First-principles data

crystal	symmetry	method	remark	result
V2SbO6	P42nm	r²SCAN+U	-	first-neighbor distance r(V–O) 1.91 angstrom; first-neighbor distance r(Sb–O) 1.97 angstrom
FeNi9In2	P4/mmm	r²SCAN	-	n(Fe 3d) per atom summed over filled states 6.6; occupied Fe 3d band center relative to the Fermi level -3.60 eV; n(Ni 3d) per atom summed over filled states 8.8; occupied Ni 3d band center relative to the Fermi level -1.98 eV; n(In 5s) per atom summed over filled states 1.3; occupied In 5s band center relative to the Fermi level -6.74 eV
PbBiFeTiO6	Imm2	r²SCAN+U shifted to the HSE06 gap	-	a-axis refractive index at 589 nm 2.45; index of refraction for b-polarized light (589 nm) 2.43; refractive index at 589 nm for light polarized along c 2.46
Ba2ErPuO6	C2/m	r²SCAN	4f levels left out	convex hull distance ΔE_hull 0.0 meV atom⁻¹; density ρ 8.09 g cm⁻³; net magnetic moment excluding 4f moments 0.00 μB per formula unit
MnV4Se8	F-43m	r²SCAN	-	n(Mn 3d) per atom summed over filled states 5.3; centre of gravity of the occupied Mn 3d states with respect to the top of the valence band -2.95 eV; n(V 3d) per atom summed over filled states 3.7; centre of gravity of the occupied V 3d states with respect to the top of the valence band -2.07 eV; n(Se 4p) per atom summed over filled states 4.6; centre of gravity of the occupied Se 4p states with respect to the top of the valence band -3.04 eV
CaCuSi	I41md	r²SCAN	-	ω_p 4.63 eV; r.m.s. Fermi speed 6.85 ×10⁵ m/s; resistivity–mean free path product (ρλ) 16.1 ×10⁻¹⁶ Ω m²; min. plasma freq. 4.47 eV; max. plasma freq. 4.94 eV; ρλ along the most favorable axis 16.0 ×10⁻¹⁶ Ω m²
Ca3In2Sn4	C2/m	r²SCAN	-	second-order elastic constant C11 52.3 GPa; second-order elastic constant C12 42.6 GPa; second-order elastic constant C13 24.2 GPa; second-order elastic constant C22 83.7 GPa; second-order elastic constant C23 20.4 GPa; second-order elastic constant C33 69.1 GPa
barium metavanadate (BaV2O6)	C2/m	r²SCAN	-	energy offset between the first and second valence bands 0.17 eV
Hf3CuAl3Ge2	P-62m	r²SCAN	-	bare Drude plasma energy 1.70 eV; lowest-energy plasmon 17.92 eV; solar energy absorption of an opaque layer 44 %; T_vis of a 10 nm film 18 %; spectral width of the hyperbolic regime 0.00 eV; interband ε_2 averaged over 800–2500 nm 40
C16H14O4S	P-1	r²SCAN+rVV10	-	electron effective mass m* 29.00 m0
KTl2VCl6	R-3	r²SCAN+U+rVV10	-	mean net atomic charge of K from Bader analysis 0.85 e; mean net atomic charge of Tl from Bader analysis 0.77 e; mean net atomic charge of V from Bader analysis 1.80 e; mean net atomic charge of Cl from Bader analysis -0.70 e
Ga3ThBr7	Cm	r²SCAN+rVV10	-	n(Br 4p) per atom summed over filled states 5.3; centre of gravity of the occupied Br 4p states with respect to the top of the valence band -2.08 eV